DFT results

B2S2O9 [#5], at 6 GPa by PBEsol+D3(BJ) => harmonic mean of the directional hole effective masses 2.267 m_0
ScIn3AlN5 [R3m] by PBEsol => harmonic mean of the directional hole effective masses 0.486 m_0, isotropic shear modulus μ (Hill approximation) 54.02 GPa, E_Hill 144.4 GPa, elastic stiffness coefficient c11 234.6 GPa, elastic stiffness coefficient c12 106.0 GPa
CO2-III, at 2 GPa by r2SCAN+rVV10 => harmonic mean of the directional hole effective masses 2.224 m_0
Ca2NiPtO6 [P-3m1] by LDA+U (remark: doubtful) => harmonic mean of the directional hole effective masses 1.588 m_0
Mg2Cd5Se2Te5 [R3m] by r2SCAN => harmonic mean of the directional hole effective masses 0.306 m_0
WSSe [#6] by GFN1-xTB (tight binding) (remark: doubtful: it relaxed to a cell whose proportions differ from the given one's by over 8%) => harmonic mean of the directional hole effective masses 0.716 m_0
CsBe4As3 [P4/mmm], +3% uniaxial strain along [001] by mBEEF => harmonic mean of the directional hole effective masses 0.292 m_0, total energy per atom referenced to zero strain 3.570 meV per atom, longitudinal stress in uniaxial tension (+) or compression (−) 2.058 GPa
MgSnF6 [#149] by WC (remark: doubtful) => harmonic mean of the directional hole effective masses 4.034 m_0
GaSiO3 [#162], +1.5% shear strain between [1-100] and [0001] by PBEsol => harmonic mean of the directional hole effective masses 0.575 m_0, total energy per atom referenced to zero strain 0.337 meV per atom, shear stress 0.621 GPa
β-tetrathiafulvalene (C6H4S4), at 0.5 GPa by PBEsol+D3(BJ) => harmonic mean of the directional hole effective masses 2.318 m_0
CSe2 [#136], at 3 GPa by LDA (remark: doubtful) => harmonic mean of the directional hole effective masses 0.552 m_0
chalcopyrite ZnSiP2 [#122], -2.4% biaxial strain in the (110) plane, other dimensions held by GLLB-SC => harmonic mean of the directional hole effective masses 0.317 m_0; vs lab value: unstrained ZnSiP2 (I-42d): hole mass = 0.4 m_e
ScInGaAlS6 [#146] by PBEsol (remark: doubtful) => harmonic mean of the directional hole effective masses 0.451 m_0
Pb2TiSnO6 [#123] by vdW-DF-C09 (remark: doubtful) => harmonic mean of the directional hole effective masses 0.480 m_0
C10H10O4Te2 [#2], at 1.5 GPa by rVV10 (remark: doubtful: the cell isn't fully relaxed) => harmonic mean of the directional hole effective masses 0.963 m_0
MoCl6 [#162], at 1 GPa by rev-vdW-DF2 (remark: doubtful) => harmonic mean of the directional hole effective masses 0.644 m_0